DFT results

- tetragonal Ti4Zn [I4/mmm], (100)-plane biaxial strain: +2.4%, cell clamped out of plane: MACE-MPA-0 (machine-learned potential) E_strained − E_unstrained 15.39 meV/atom, average in-plane stress (σxx + σyy)/2 (tensile > 0) 5.844 GPa
- Al6PAs5 [C222], -0.75% biaxial strain in the (001) plane: OFR2 E_strained − E_unstrained 1.026 meV/atom, average in-plane stress (σxx + σyy)/2 (tensile > 0) -0.895 GPa
- tetragonal MgZnSn2As4 [I-4], (100) in-plane biaxial strain of +2%: DFT-LDA E_strained − E_unstrained 4.563 meV/atom, average in-plane stress (σxx + σyy)/2 (tensile > 0) 1.351 GPa
- β-Al2TiO5 [Cmcm], +2.4% uniaxial strain along [010]: rigid-ion Morse (force field) (remark: doubtful: it relaxed to a cell whose proportions differ from the given one's by over 8%) E_strained − E_unstrained 3.844 meV/atom, σ (uniaxial, tension positive) 4.875 GPa
- monoclinic Cu2ZnGeTe3S [Cm], uniaxial strain ε = +2.4% along [010]: r2SCAN+rVV10 E_strained − E_unstrained 3.374 meV/atom, σ (uniaxial, tension positive) 1.826 GPa
- tetragonal GaBP2 [P-4m2], (110)-plane biaxial strain: +2.4%, cell clamped out of plane: WC E_strained − E_unstrained 15.07 meV/atom, average in-plane stress (σxx + σyy)/2 (tensile > 0) 6.148 GPa
- tetragonal CsRbGeBr4 [I4mm], (110) in-plane biaxial strain of -1%: r2SCAN meta-GGA E_strained − E_unstrained 0.772 meV/atom, average in-plane stress (σxx + σyy)/2 (tensile > 0) -0.331 GPa
- tetragonal Hf4RhIn [P4/mmm], (001) in-plane biaxial strain of -1.2%: PET-OMAD-S (machine-learned potential) E_strained − E_unstrained 0.760 meV/atom, average in-plane stress (σxx + σyy)/2 (tensile > 0) -0.451 GPa